amorphous In-Zn oxide (In:Zn = 5:1), In atom (with a share of the trapped electrons; neighbours O at 2.13, 2.25, 2.26 and 2.40 Å; nearest metal In at 2.89 Å; 1.94 Å from the defect) at an O vacancy with one H 3.7 Å away (charge -1; as H on metal; the missing O was bonded to 3 In; the metals nearest to the vacant site are In at 1.9 Å, In at 2.0 Å, In at 2.4 Å, In at 2.7 Å and Zn at 4.0 Å) / LAK ΔSCF on r²SCAN geometries (remark: not checked against measurements; a learned potential made the glass; the structure isn't a minimum in HSE06; it may ionize in a larger cell; metals trap two of the electrons, and in HSE06 such forms are almost never as stable as charge +1; without the cell's charged background, about 0.2 eV higher per unit of positive charge) / In 3d binding energy relative to the average for indium in the defect-free film -0.41 eV
a-InGaZnO (In:Ga:Zn = 2:1:2), In atom (with a share of the trapped electrons; neighbours O at 2.06, 2.21 and 2.33 Å; nearest metal Ga at 2.70 Å; 2.45 Å from the defect) at interstitial H (charge -1; as a hydroxyl; nearest metals Zn at 2.3 Å, Zn at 2.4 Å, In at 2.4 Å, Zn at 2.5 Å and Ga at 3.3 Å) / r²SCAN ΔSCF (remark: not checked against measurements; a learned potential made the glass; it may ionize in a larger cell; metals trap two of the electrons, and in HSE06 such forms are almost never as stable as charge +1; without the cell's charged background, about 0.2 eV higher per unit of positive charge) / In 3d binding energy relative to the average for indium in the defect-free film -0.53 eV
a-InGaZnO (In:Ga:Zn = 3:1:1), In atom (neighbours O at 2.05, 2.12, 2.14, 2.17, 2.23 and 2.63 Å; nearest metal In at 3.13 Å; 2.89 Å from the defect) at interstitial H (charge +1; as a hydroxyl; nearest metals In at 2.3 Å, In at 2.6 Å, In at 2.7 Å, In at 2.9 Å and In at 3.3 Å) / HSE06 ΔSCF on r²SCAN geometries (remark: not checked against measurements; a learned potential made the glass; includes a lasting rearrangement of the glass; without the cell's charged background, about 0.2 eV higher per unit of positive charge) / In 3d binding energy relative to the average for indium in the defect-free film -0.40 eV
amorphous form of InGaZnO4, In atom (with a share of the trapped electrons; neighbours O at 2.15, 2.19, 2.22 and 2.33 Å; nearest metal Ga at 2.68 Å; 4.92 Å from the defect) at an O vacancy holding one H (charge -1; as H on metal; the missing O was bonded to 1 In, 2 Ga and 1 Zn; nearest metals Zn at 1.9 Å, Ga at 1.9 Å, In at 2.5 Å, Ga at 2.9 Å and Ga at 3.1 Å) / LAK ΔSCF on r²SCAN geometries (remark: not checked against measurements; a learned potential made the glass; it may ionize in a larger cell; metals trap two of the electrons, and in HSE06 such forms are almost never as stable as charge +1; includes a lasting rearrangement of the glass; without the cell's charged background, about 0.2 eV higher per unit of positive charge) / In 3d binding energy relative to the average for indium in the defect-free film -0.47 eV
amorphous InZnO_x (In/Zn = 1/1), In atom (neighbours O at 2.13, 2.14, 2.15, 2.15, 2.27 and 2.51 Å; nearest metal In at 3.24 Å; 2.68 Å from the defect) at interstitial H (charge +1; as a hydroxyl; nearest metals In at 2.6 Å, In at 2.7 Å, In at 2.7 Å, In at 2.8 Å and In at 2.9 Å) / LAK ΔSCF on r²SCAN geometries (remark: not checked against measurements; a learned potential made the glass; without the cell's charged background, about 0.2 eV higher per unit of positive charge) / In 3d binding energy relative to the average for indium in the defect-free film 0.49 eV
a-InGaZnO (In:Ga:Zn = 1:2:1), In atom (neighbours O at 2.13, 2.15, 2.22, 2.36 and 2.64 Å; H at 1.70 Å; nearest metal Zn at 2.87 Å; 1.7 Å from the defect) at interstitial H (charge -1; as H on metal; nearest metals In at 1.7 Å, Ga at 2.5 Å, Ga at 3.1 Å, Ga at 3.1 Å and In at 3.2 Å) / r²SCAN ΔSCF (remark: not checked against measurements; a learned potential made the glass; usually not the lowest form at this charge; without the cell's charged background, about 0.2 eV higher per unit of positive charge) / In 3d binding energy relative to the average for indium in the defect-free film -0.26 eV
amorphous In-Ga-Zn oxide (In:Ga:Zn = 3:2:1), In atom (with a share of the trapped electrons; neighbours O at 2.11, 2.17, 2.20 and 2.31 Å; nearest metal Ga at 2.64 Å; 1.86 Å from the defect) at an O vacancy with one H 2.9 Å away (charge -1; as H on metal; the missing O was bonded to 1 In, 1 Ga and 2 Zn; the metals nearest to the vacant site are Ga at 1.7 Å, In at 1.9 Å, Zn at 2.2 Å, Zn at 2.3 Å and In at 3.6 Å) / HSE06 ΔSCF on r²SCAN geometries (remark: not checked against measurements; a learned potential made the glass; it may ionize in a larger cell; metals trap two of the electrons, and in HSE06 such forms are almost never as stable as charge +1; without the cell's charged background, about 0.2 eV higher per unit of positive charge) / In 3d binding energy relative to the average for indium in the defect-free film -0.02 eV
amorphous form of In2O3, In atom (with a share of the trapped electrons; neighbours O at 2.11, 2.24, 2.36 and 2.37 Å; nearest metal In at 2.82 Å; 2.71 Å from the defect) at interstitial H (charge -1; as a hydroxyl; nearest metals In at 2.5 Å, In at 2.6 Å, In at 2.7 Å, In at 2.8 Å and In at 2.9 Å) / LAK ΔSCF on r²SCAN geometries (remark: not checked against measurements; a learned potential made the glass; it may ionize in a larger cell; metals trap two of the electrons, and in HSE06 such forms are almost never as stable as charge +1; includes a lasting rearrangement of the glass; without the cell's charged background, about 0.2 eV higher per unit of positive charge) / In 3d binding energy relative to the average for indium in the defect-free film 0.09 eV